Simulation summary

SrCa2MgAu4 (R-3m), Cu substituting for Mg, 1 in 4 / r²SCAN+SOC / density of states within about 0.4 eV of the Fermi energy: 0.452 states/eV per atom
La8SbP3Te4 (R-3m), neutral P vacancy, 32-atom cell / r2SCAN / density of states within about 0.4 eV of the Fermi energy: 0.493 states/eV per atom
CdHg2S2Se (Cmc21), (010) surface, 3.6 Å film / HSE06 / mean nearest-neighbour (NN) spacing: 2.485 angstrom / film thickness (nucleus to nucleus): 2.061 angstrom / minimum interatomic distance: 2.460 angstrom
In3GaAl3P7 (R3m), substitutional Hg impurity at the In site (site 1 of 3), 1 in 9 / r2SCAN / length of lattice vector a: 3.984 angstrom / lattice parameter c: 69.00 angstrom / average distance from the dopant site to its 4 nearest neighbors: 2.520 angstrom / lattice volume change on a per-atom basis: -0.320 %
Co2Sn3 (P63/mmc), (0001) face, 6.3 Å film / HSE06 (remark: doubtful: the k-mesh, or the interpolation on it, may be too coarse) / E_vac − E_F: 4.16 eV
InAlTe3 (P21/c), (010) face, 12.2 Å film / r2SCAN / surface energy σ: 0.19 J/m²
Cs2LiSb (Cmcm), (010) face, 8.7 Å film / PBEsol / IP: 1.56 eV
Sr2CaCu3O6 (C2/m) / GAM / atomic volume: 13.6 Å³ per atom
BaLaBi (I4/mmm) / HSE06 / calculated E_g: 0.00 eV
CrPt5 (P4/mmm), (101) face, 10.6 Å film / r2SCAN / total magnetic moment per atom: 0.51 Bohr magnetons per atom
RuGa2 (Fddd), substitutional Co impurity at the Ru site, 1 in 16 / r²SCAN+rVV10 / net spin magnetization integrated over the cell: 1 μ_B / largest on-site spin moment: 0.900 μ_B
CeAgGe (P63mc) / PBEsol+SOC / total magnetic moment per atom: 0.31 Bohr magnetons per atom